DFT results

The (110) surface of Rh2CoAl [Fm-3m] (4.2 Å film) was studied in r2SCAN meta-GGA, where its average DOS within approximately ±0.2 eV of the Fermi level equals 0.650 states/eV per atom, its degree of spin polarisation around EF equals -52.27 % and its max. atomic spin moment ms equals 2.275 μB.
Within r2SCAN+D3(BJ), a MnP-type iridium monosilicide(110) slab [Pnma] (5.6 Å film) is found to have an average DOS within approximately ±0.2 eV of the Fermi level of 0.555 states/eV per atom.
Within r2SCAN meta-GGA, the (100) surface of Zr4PtCu [I422] (13.3 Å film) is found to have an average DOS within approximately ±0.2 eV of the Fermi level of 1.071 states/eV per atom.
Within DFT (PBEsol), a monoclinic La6CuSe5(010) slab [C2/m] (19.1 Å film) is found to have an average DOS within approximately ±0.2 eV of the Fermi level of 0.707 states/eV per atom.
Within DFT (PBEsol), a tetragonal Y3CBi(100) slab [P4/mbm] (3.4 Å film) is found to have an average DOS within approximately ±0.2 eV of the Fermi level of 1.132 states/eV per atom.
tetragonal AgAl3 [P4/nmm] was studied in optB86b-vdW, where its average DOS within approximately ±0.2 eV of the Fermi level equals 0.356 states/eV per atom.
Within DFT (PBEsol), the (010) surface of Sc2ZrNiAu2Al3 [Amm2] (18.7 Å film) is found to have an average DOS within approximately ±0.2 eV of the Fermi level of 0.594 states/eV per atom.
tetragonal TaNb2Mn3 [P4/mmm] was studied in AM05, where its average DOS within approximately ±0.2 eV of the Fermi level equals 0.344 states/eV per atom.
Within optB86b-vdW, a tetragonal SrMg2PtGe(100) slab [I4mm] (8.8 Å film) is found to have an average DOS within approximately ±0.2 eV of the Fermi level of 0.548 states/eV per atom.
Within HSE06 hybrid DFT, the (100) surface of In4SbTe3 [I4/mmm] (12.3 Å film) is found to have an average DOS within approximately ±0.2 eV of the Fermi level of 0.303 states/eV per atom.
Within HSE06+D3(BJ), a 2D form of monoclinic Hf2TiTe6 [C2/m] (2 layers) is found to have an average DOS within approximately ±0.2 eV of the Fermi level of 0.188 states/eV per atom.
an orthorhombic Mg3Au2Zn2(100) slab [Cmmm] (10.1 Å film) was studied in r2SCAN meta-GGA (remark: doubtful), where its average DOS within approximately ±0.2 eV of the Fermi level equals 0.307 states/eV per atom.